* amorphous Ga-Zn mixed oxide with a molar Ga-to-Zn ratio of 1:5, Zn atom (bonded to 4 O; 3.48 Å from the defect) at an O vacancy (charge +2; the missing O was bonded to 1 Ga and 2 Zn; nearest metals Zn at 1.8 Å, Zn at 1.8 Å, Ga at 2.9 Å, Zn at 3.1 Å and Zn at 3.5 Å): HSE06 on r²SCAN geometries (remark: such values missed their lab check; a learned potential made the glass) ⁶⁷Zn quadrupolar coupling constant C_Q 20.4 MHz